β-Si3N4(0001) surface terminated with 6.0 Si-H and 6.0 NH groups per nm², bis(cyclopentadienyl)ruthenium adsorbed, surface cell area 1.50 nm² by transition-state theory on HSE06-D3(BJ)//r2SCAN+rVV10 (remark: not checked against measurements) → kB T² d ln k_des/dT for molecular desorption at 250 °C 0.65 eV, log10 of the molecular desorption rate constant in s⁻¹ at 150 °C 8.8, log10 of the molecular desorption rate constant in s⁻¹ at 250 °C 10.3, log10 of the molecular desorption rate constant in s⁻¹ at 350 °C 11.3, log10 of the molecular desorption rate constant in s⁻¹ at 450 °C 12.0
pristine NiSi(010) in the Pnma setting, where b is the smallest lattice parameter, reaction [C6H5N]H* + Ru(EtCp)2 → [C6H5N]Ru(EtCp)* + EtCpH (Ru(EtCp)2 = bis(ethylcyclopentadienyl)ruthenium) at a full inhibitor layer of aniline (bound by aniline → C6H6N* + H*; 2.7 per nm²), 10 Pa gas pressure, 1.13 nm² cell by transition-state theory on r2SCAN+rVV10 (remark: not checked against measurements; from a constrained structure, not a true saddle; other bonds change too; the final products' energy is unknown; the slab has a lower form; with estimated vibrations) → log10 of the net turnover frequency in s⁻¹ at 150 °C, neglecting competing reactions -35.6, log10 of the net turnover frequency in s⁻¹ at 250 °C, neglecting competing reactions -29.0, log10 of the net turnover frequency in s⁻¹ at 350 °C, neglecting competing reactions -24.6
amorphous SiO2 with 4.1 OH per nm², (cyclopentadienyl)tris(dimethylamido)hafnium adsorbed on a full inhibitor layer of octylphosphonic acid (bound by OctPO3H2 + OH* → PC8H18O3* + H2O; 4.1 per nm²), 1.45 nm² cell by optB88-vdW//r2SCAN+rVV10 (remark: not checked against measurements; one patch of a glass that a learned potential made; the slab has a lower form) → ΔE_ads for the molecularly adsorbed state (negative = stable) -0.97 eV
TiN(111), with a full layer of O in the places of the next N, and H on one O in three, carrying the product of O-H* + CoCp2 → O-Co(C5H5)* + CpH, H2 adsorbed, 0.93 nm² cell, gas at 10 Pa by transition-state theory on optB88-vdW//r2SCAN+rVV10 (remark: not checked against measurements; the precursor's own reaction is doubtful) → log10 θeq of the intact molecule at 250 °C, neglecting reactions -7.1
Mo(110) (clean surface), reaction Al(iBu)3 → Al(iBu)2* + iBu* (Al(iBu)3 = triisobutylaluminium) at a full inhibitor layer of (dimethylamino)trimethylsilane (bound by SiMe3(NMe2) → SiC5H14N* + ½ H2; 2.0 per nm²), less one molecule per cell,, surface cell area 1.54 nm² by rev-vdW-DF2//r2SCAN+rVV10 (remark: not checked against measurements) → ETS − E(separated reactants) -1.80 eV, ΔE‡ (from the adsorbed state) 0.09 eV, transition-state energy difference between the inhibited and uninhibited surfaces (inhibited − uninhibited, each at its best site) 0.73 eV, reaction energy to the adsorbed products, relative to the separated reactants -2.32 eV
Ru(0001) (clean surface), (cyclopentadienyl)tris(dimethylamido)hafnium adsorbed on a full inhibitor layer of octylphosphonic acid (bound by OctPO3H2 → PC8H18O3* + ½ H2; 5.7 per nm²), less one molecule per cell,, surface cell area 1.57 nm² by transition-state theory on optB88-vdW//r2SCAN+rVV10 (remark: not checked against measurements; the reference layer relaxed to a lower form; with estimated vibrations) → log10 of the molecular desorption rate constant in s⁻¹ at 150 °C 8.4, log10 of the molecular desorption rate constant in s⁻¹ at 250 °C 10.5, log10 of the molecular desorption rate constant in s⁻¹ at 350 °C 11.8
Cu(111) (clean surface), TiI4 adsorbed on a full inhibitor layer of butanethiol (bound by BuSH → C4H9S* + ½ H2; 6.1 per nm²), surface cell area 1.48 nm² by r2SCAN+rVV10 (remark: not checked against measurements) → ΔE_ads for the molecularly adsorbed state (negative = stable) -0.62 eV
bare W(110), reaction C3H4F3S* → C3H4F3* + S* at a full inhibitor layer of CF3C2H4SH (bound by CF3C2H4SH → C3H4SF3* + ½ H2; 6.1 per nm²), 1.48 nm² cell by transition-state theory on optB88-vdW//r2SCAN+rVV10 (remark: r2SCAN+rVV10 missed its lab check on layers' densities and losses; the products may lie far above their lowest places; the top and products are at different molecules of the layer; with estimated vibrations) → lg(k_rev/s⁻¹), T = 250 °C 4.4
a-HfO2 (6.7 OH/nm²), reaction [CH3S]* + HfCl4 → Cl* + [CH3S]HfCl3 at a full inhibitor layer of methanethiol (bound by MeSH + OH* → CH3S* + H2O; 3.3 per nm²), less one molecule per cell,, 10 Pa gas pressure, 1.19 nm² cell by transition-state theory on r2SCAN+rVV10 (remark: not checked against measurements; from a constrained structure, not a true saddle; in the adsorbed product the ligand only bridges to the surface; one patch of a glass that a learned potential made; the true top may be higher; with estimated vibrations) → log10 of the net turnover frequency in s⁻¹ at 150 °C, neglecting competing reactions -0.4, log10 of the net turnover frequency in s⁻¹ at 250 °C, neglecting competing reactions 3.1, log10 of the net turnover frequency in s⁻¹ at 350 °C, neglecting competing reactions 4.0
(0001) surface of wurtzite CoO bearing 5.7 bridging OH groups per square nanometre, representing cobalt native oxide, reaction O-H* + RuCpEt(CO)2 → O-Ru(C5H5)(CO)2* + C2H6 (RuCpEt(CO)2 = dicarbonyl(cyclopentadienyl)(ethyl)ruthenium), surface cell area 1.40 nm² by r2SCAN+rVV10 → Ru-O distance of the bond formed in the reaction, in the product geometry 2.17 angstrom
a-Al2O3 with 7.2 F/nm², reaction F* + HfCl4 → Cl* + HfFCl3 at a full inhibitor layer of (dimethylamino)trimethylsilane (bound by SiMe3(NMe2) → SiMe3(NMe2)*; 0.9 per nm²), 10 Pa gas pressure, 1.11 nm² cell by transition-state theory on r2SCAN+rVV10 (remark: not checked against measurements; from a constrained structure, not a true saddle; one patch of a glass that a learned potential made; the slab has a lower form; with estimated vibrations) → Arrhenius activation energy Ea with the adsorbed state as initial state, T = 250 °C 0.70 eV, log10 of the forward prefactor in s⁻¹ at 250 °C, with the adsorbed state as the initial state 13.1, log10(k/s⁻¹) from the adsorbed state at 250 °C 6.4, lg(k_rev/s⁻¹), T = 250 °C 6.4, log10 γ (γ = reaction probability per collision) at 250 °C -0.1
Co(0001) (clean surface), reaction RuCp2 → Ru(C5H5)* + C5H5* (RuCp2 = bis(cyclopentadienyl)ruthenium), surface cell area 0.84 nm² by rev-vdW-DF2//r2SCAN+rVV10 (remark: not checked against measurements) → reaction energy to the adsorbed products, relative to the separated reactants -1.88 eV
clean distorted cubic-phase TaN(100), MoO2Br2 adsorbed, surface cell area 1.54 nm² by r2SCAN+rVV10 (remark: the ideal slab's distortion is peculiar to this cell) → difference in cell dipole moment, after minus before adsorption (positive if its positive end points outward) -0.72 e Å, ΔWF upon adsorption 0.75 eV, ZPVE contribution to the adsorption energy 0.04 eV, entropy of adsorption in the harmonic approximation at 250 °C and 1 bar -221 J/(mol K)
amorphous Ta2O5 with 4.7 OH nm⁻² after the reaction O-H* + MoOCl4 → O-MoOCl3* + HCl, H2 adsorbed, surface cell area 1.27 nm² by r2SCAN+rVV10 (remark: one patch of a glass that a learned potential made; the precursor's own reaction is doubtful; the slab has a lower form) → difference in cell dipole moment, after minus before adsorption (positive if its positive end points outward) 0.01 e Å, ZPVE contribution to the adsorption energy 0.06 eV, entropy of adsorption in the harmonic approximation at 250 °C and 1 bar -75 J/(mol K)
W-terminated WC(0001), bare, reaction HfCp(NMe2)3 → Hf(NMe2)3* + C5H5* (HfCp(NMe2)3 = (cyclopentadienyl)tris(dimethylamido)hafnium), 10 Pa gas pressure, 0.88 nm² cell by transition-state theory on optB88-vdW//r2SCAN+rVV10 (remark: r2SCAN+rVV10 missed its lab check on sticking probabilities; a higher saddle may lie on the way; crowded by its periodic images; the product can fall back, so it assumes a further step that takes 1 s; with estimated vibrations) → log10 of the net turnover frequency in s⁻¹ at 150 °C, neglecting competing reactions -5.8, log10 of the net turnover frequency in s⁻¹ at 250 °C, neglecting competing reactions -4.5, log10 of the net turnover frequency in s⁻¹ at 350 °C, neglecting competing reactions -3.9, log10 of the net turnover frequency in s⁻¹ at 450 °C, neglecting competing reactions -3.4
H/Si0.5Ge0.5(100)-(2×1) (two H per dimer, one on each atom), reaction MoCl5 → MoCl5* (in which the surface's Si-Ge bond parts), 10 Pa gas pressure, 1.22 nm² cell by transition-state theory on rev-vdW-DF2//r2SCAN+rVV10 (remark: this method missed its lab check on sticking probabilities; a structure isn't fully relaxed; one random arrangement of the alloy; other bonds change too; the product can fall back, so it assumes a further step that takes 1 s; with estimated vibrations) → log10 of the net turnover frequency in s⁻¹ at 150 °C, neglecting competing reactions -11.3, log10 of the net turnover frequency in s⁻¹ at 250 °C, neglecting competing reactions -11.7, log10 of the net turnover frequency in s⁻¹ at 350 °C, neglecting competing reactions -11.9, log10 of the net turnover frequency in s⁻¹ at 450 °C, neglecting competing reactions -12.1
bare C54-TiSi2(001), reaction [C2H5O]* + Hf(NMe2)4 → NMe2* + [C2H5O]Hf(NMe2)3 (Hf(NMe2)4 = tetrakis(dimethylamido)hafnium) at a full inhibitor layer of ethanol (bound by EtOH → C2H5O* + H*; 5.1 per nm²), less one molecule per cell,, 1.57 nm² cell by optB88-vdW//r2SCAN+rVV10 (remark: not checked against measurements; a lower path may exist; from a constrained structure, not a true saddle; the slab has a lower form) → ETS − E(separated reactants) 0.63 eV, ΔE‡ (from the adsorbed state) 1.68 eV
amorphous MoO3 surface bearing 4.1 OH groups per square nanometer, a model of the native oxide on Mo metal, H2 adsorbed on a full inhibitor layer of aniline (bound by aniline + OH* → C6H6N* + H2O; 2.7 per nm²), surface cell area 1.46 nm² by rev-vdW-DF2//r2SCAN+rVV10 (remark: r2SCAN+rVV10 missed its lab check on layers' densities and losses; one patch of a glass that a learned potential made) → ΔE_ads for the molecularly adsorbed state (negative = stable) -0.06 eV